Computed values

compound, symmetry, case, functional, remark, result
In3Al2BN6, Cm, -, SevenNet-0 (machine-learned potential), without LO-TO splitting, highest-frequency Γ mode without LO–TO splitting 864 cm^-1
ordered Si0.5Ge0.5, P3m1, [1-100] axis strained uniaxially by -1%, DFT (PBE), -, ΔE vs. the undeformed cell 1.000 meV/atom; σ_uniaxial (tensile > 0) -1.434 GPa